First-principles data

At the GGA-PBE level, B_{C} in SiCO4 in #20 (substituted fraction x = 1/4) shows a net spin moment of the cell of 0.965 μB and a largest spin moment on one atom of 0.100 μB.

According to r2SCAN+rVV10, V_{Mg}⁰ (site 1 of 3) in MgZnO2 in #156 (cell size N_atoms = 48) (remark: doubtful: the moment doesn't fit the electron count, so bands are partly filled on this k-mesh) has a net spin moment of the cell of 1.797 μB and a largest spin moment on one atom of 0.271 μB.

At the GGA-PBEsol level, As substituting for S (next to 2 Pt and 1 Sn) in SnPtS4 in C2/m (1 in 24) (remark: doubtful: the moment doesn't fit the electron count, so bands are partly filled on this k-mesh) shows a net spin moment of the cell of 0.847 μB and a largest spin moment on one atom of 0.328 μB.

At the GGA-PBEsol level, In2Sc2Cd2O7N in #6 (intermediate pair) shows a net spin moment of the cell of 2 μB, a largest spin moment on one atom of 0.542 μB and an interaction energy of the pair (negative for attraction) of 0.110 eV.

At the r2SCAN+D3(BJ) level, V_{Si}⁰ in thortveitite-type YPS (cell size N_atoms = 33) shows a net spin moment of the cell of 4 μB and a largest spin moment on one atom of 0.924 μB.

According to GGA-PBE, a neutral Li vacancy (next to 8 Li) in Li3As in Fm-3m (64-atom cell) (remark: doubtful) has a net spin moment of the cell of 0.207 μB and a largest spin moment on one atom of 0.006 μB.

At the GGA-PBE level, Cu_{Zn} in MgZnSe2 in #166 (substituted fraction x = 1/7) shows a net spin moment of the cell of 1 μB and a largest spin moment on one atom of 0.274 μB.

According to PBE0, Ge_{In} (site 1 of 3) in ScInN2 in #156 (substituted fraction x = 1/9) (remark: doubtful) has a net spin moment of the cell of 0.500 μB and a largest spin moment on one atom of 0.061 μB.